First-principles data

Compound	Space group	System	experiment	Method	Result
Pm2AsS	I41/amd	-	-	r2SCAN+rVV10	ρ 6.65 g cm⁻³; signed distance to the hull of all other phases (positive above) -37 meV atom⁻¹; Fermi-level density of states 0.31 per eV per atom
MgSn2F6	Fdd2	-	-	r2SCAN	ρ 3.29 g cm⁻³; atomization energy per atom 4.33 eV atom⁻¹
ZrMnPO	P4/nmm	-	-	r2SCAN+rVV10	ρ 6.06 g cm⁻³; signed distance to the hull of all other phases (positive above) 134 meV atom⁻¹; atomization energy per atom 5.87 eV atom⁻¹; Fermi-level density of states 0.21 per eV per atom
V2O5	C2/m	-	V2O5 (Pmmn): density = 3.35 g/cm³ (298 K), cohesive energy = 5.56 eV per atom	r2SCAN	ρ 3.31 g cm⁻³; signed distance to the hull of all other phases (positive above) 45 meV atom⁻¹; atomization energy per atom 5.79 eV atom⁻¹
LiTmO2	I41/amd	-	-	HSE06	ρ 7.16 g cm⁻³; signed distance to the hull of all other phases (positive above) 14 meV atom⁻¹
La2YZr2Si4	P21/c	-	-	r2SCAN	ρ 5.38 g cm⁻³; atomization energy per atom 5.49 eV atom⁻¹; Fermi-level density of states 0.68 per eV per atom
Ra3SiO5	I4/mcm	-	-	r2SCAN	ρ 8.01 g cm⁻³; signed distance to the hull of all other phases (positive above) -3 meV atom⁻¹; atomization energy per atom 5.61 eV atom⁻¹
Ba2GdTaSe6	P21/c	-	-	PBE	ρ 6.12 g cm⁻³; signed distance to the hull of all other phases (positive above) 40 meV atom⁻¹; atomization energy per atom 4.68 eV atom⁻¹
LuMn2B2	I4/mmm	spin-unpolarized	-	r2SCAN	ρ 9.33 g cm⁻³; atomization energy per atom 4.90 eV atom⁻¹; Fermi-level density of states 1.095 per eV per atom
NaBeAlO3	Cc	-	-	r2SCAN	ρ 2.98 g cm⁻³; signed distance to the hull of all other phases (positive above) 42 meV atom⁻¹; atomization energy per atom 5.66 eV atom⁻¹
Rb2PdH2	I4/mmm	-	-	r2SCAN	ρ 3.92 g cm⁻³; signed distance to the hull of all other phases (positive above) -26 meV atom⁻¹; atomization energy per atom 2.34 eV atom⁻¹
Gd2Ni7	R-3m	-	-	r2SCAN	ρ 9.62 g cm⁻³; signed distance to the hull of all other phases (positive above) -5 meV atom⁻¹; atomization energy per atom 4.82 eV atom⁻¹; Fermi-level density of states 0.78 per eV per atom